AM05 predicts that a sheet of VReS₄ has a mean electron mass of 0.54 electron masses.
GGA-PBE predicts that Ba₂TiSnO₆ in P4/mmm, #123 (+2.4% strain along [001], no Poisson relaxation) has a mean electron mass of 0.28 electron masses.
rev-vdW-DF2 predicts that GeSi5N8 in Pm (-3% biaxial strain in the (010) plane, other dimensions held) has a mean electron mass of 0.50 electron masses.
mBJ predicts that tetragonal PbTiO₃ ((110)-plane biaxial strain: +2%) (remark: doubtful) has a mean electron mass of 1.13 electron masses.
GGA-PBEsol gives ordered Ga₀.₈Al₀.₂P₀.₂As₀.₈ in Cm, #8 a mean electron mass of 0.06 electron masses.
GGA-PBEsol predicts that WMoO6 in P4cc (-1% biaxial strain in the (110) plane) (remark: doubtful) has a mean electron mass of 0.25 electron masses.
PW91 predicts that rutile (TiO₂) (external pressure of 12 GPa) (remark: doubtful) has a mean electron mass of 0.83 electron masses. As measured, TiO2 (anatase, I41/amd) at ambient pressure has an electron mass of 1 m_e (approximate).
GGA-PBE predicts that Pb₂ZrSnO₆ in Amm2, #38 has a mean electron mass of 0.46 electron masses.
rev-vdW-DF2 gives PbZnO2 in P4mm (remark: doubtful) a mean electron mass of 0.76 electron masses.
r²SCAN predicts that ordered MgGe₀.₅Si₀.₅O₃ in R3, #146 has a mean electron mass of 0.42 electron masses.
LAK gives Tl2CsScF6 in I4/m (at 4 GPa) a mean electron mass of 0.50 electron masses.
PBE+U predicts that Pb₃ZrTi₂O₉ in Cmmm, #65 (remark: doubtful) has a mean electron mass of 0.75 electron masses.